First-principles data

Task: estimate the r²SCAN result for In1 Ru4 Sc3 in R-3m.
Answer: In 5p PDOS per atom integrated over occupied states 2.1 and centre of gravity of the occupied In 5p states with respect to the Fermi energy -3.03 eV

Task: estimate the r²SCAN result for In2TeO6 in P321.
Answer: In 5s PDOS per atom integrated over occupied states 0.5, occupied In 5s band center relative to the valence band maximum -4.94 eV, In 5p PDOS per atom integrated over occupied states 0.7, occupied In 5p band center relative to the valence band maximum -3.18 eV, Te 5s PDOS per atom integrated over occupied states 0.7 and occupied Te 5s band center relative to the valence band maximum -9.02 eV

Q: What does r²SCAN give for Cu2 Si1 in Cmcm?
A: The V_zz(Cu) is 1.43 ×10²¹ V/m², the quadrupole asymmetry parameter for copper is 0.86, the magnitude of the Cu quadrupole coupling constant is 7.61 MHz, the highest Cu NQR frequency is 4.24 MHz, the V_zz(Si) is 3.09 ×10²¹ V/m² and the quadrupole asymmetry parameter for silicon is 0.42.

Task: estimate the r²SCAN+rVV10 result for Ba3 Mg2 P4 in C2/m.
Answer: small-sphere absorption in water over the 400–700 nm range 5.5 μm²/μm³ and small-sphere absorption in water over the 700–1350 nm range 0.55 μm²/μm³

Task: estimate the r²SCAN result for ScAl2Sn in I4/mmm.
Answer: Sn 5p PDOS per atom integrated over occupied states 2.6 and centre of gravity of the occupied Sn 5p states with respect to the Fermi energy -3.52 eV

Q: What does r²SCAN+rVV10 give for Pa1 Sr2 Te6 Tl3 in C2/m?
A: The calculated energy band gap is 0.93 eV.

Task: estimate the r²SCAN+U result for F3 V1 in P21/c.
Answer: d_NN(V–F) 1.91 Å

Q: What does r²SCAN+U give for NaMo3O8 in C2/m?
A: The electron effective mass along b is 1.1 m_0, the CB effective mass m_e* at 3° from the a* direction is 2.2 m_0 and the electron mass 3° off the c-axis is 10 m_0.

Q: What does r²SCAN give for Fe4Rh in R-3m?
A: The mean atoms-in-molecules (AIM) charge on Fe is 0.22 e and the mean atoms-in-molecules (AIM) charge on Rh is -0.88 e.

Q: What does r²SCAN give for Al3 Ir1 Ti2 in P63/mmc?
A: The elastic constant C11 is 253 GPa, the elastic constant C12 is 81.8 GPa, the elastic constant C13 is 101 GPa, the elastic constant C33 is 300 GPa and the elastic constant C44 is 104 GPa.

Q: What does r²SCAN give for Al1 Ga1 Y1 in C2/m?
A: The elastic constant C11 is 168 GPa, the elastic constant C12 is 44.6 GPa, the elastic constant C13 is 23.6 GPa, the elastic constant C22 is 160 GPa, the elastic constant C23 is 62.9 GPa and the elastic constant C33 is 147 GPa.

Q: What does r²SCAN+rVV10 give for C12H8CuN2O4 in C2/c?
A: The d_NN(H–C) is 1.08 Å, the d_NN(C–O) is 1.23 Å, the d_NN(N–C) is 1.33 Å and the d_NN(N–Cu) is 1.88 Å.

Q: What does HSE give for beta-CdUO4?
A: The calculated minimum direct band gap is 3.91 eV, the calculated band gap with SOC is 3.49 eV and the calculated SOC-corrected minimum direct gap is 3.54 eV.

Task: estimate the r²SCAN result for Ag1 Ba1 La1 Si3 in Fmmm.
Answer: ε_1 at 633 nm 12 and imaginary part of the dielectric function at 633 nm 14

Q: What does r²SCAN+rVV10 give for C18H16Cl2N2O10 in P-1?
A: The formation energy is -0.32 eV per atom.

Task: estimate the r²SCAN result for Ba2 O7 Ta2 in C2/m.
Answer: magnitude of the Ta quadrupole coupling constant 1102 MHz and highest Ta NQR frequency 235 MHz